DFT results

According to r²SCAN+rVV10, Na2BiCuCl6 [R3] has a lowest zone-centre optical mode frequency of 56 1/cm and a max. Gamma-point phonon frequency (incl. LO/TO splitting) of 281 1/cm.

According to r²SCAN, antiperovskite Sc3InN [Pm-3m] has a lowest zone-centre optical mode frequency of 154 1/cm and a highest Γ-point phonon frequency without LO–TO splitting of 476 1/cm.

At the r²SCAN level, Pd2AgH2 [I4/mmm] shows a lowest zone-centre optical mode frequency of 76 1/cm and a highest Γ-point phonon frequency without LO–TO splitting of 514 1/cm.

According to r²SCAN+rVV10, β-SbO2 has a lowest zone-centre optical mode frequency of 90 1/cm and a max. Gamma-point phonon frequency (incl. LO/TO splitting) of 803 1/cm.